With PBEsol on HSE06 geometries, we obtain for a nearest-neighbor $\mathrm{O_{C}}$–$\mathrm{Ti_{Si}}$ pair in 4H-carborundum (4H polytype, charge +1, spin 1/2, on the hexagonal site of C and the quasi-cubic site of Si, about Cs symmetry, nucleus: Si with 4 C at 1.85 to 1.91 Å, 3.23 Å from the atom with the most spin, mean of 2 alike) an integrated spin magnetization in the atom's Voronoi volume of 0.009 electrons. With HSE06 hybrid DFT, we obtain for Bi on Hf's site in monoclinic HfO2 (P21/c) (charge 0, spin 1/2, about C1 symmetry, nucleus: Bi with 7 O at 2.12 to 2.41 Å, part of the defect and with the most spin) (remark: this charge is never the stable one) an integrated spin magnetization in the atom's Voronoi volume of 0.239 electrons, a site-projected net spin of s character (PAW sphere) of 0.268 electrons, a PAW-sphere p spin population of the atom of -0.014 electrons and a N$_{d}$↑ − N$_{d}$↓ in the atom's PAW sphere of -0.002 electrons.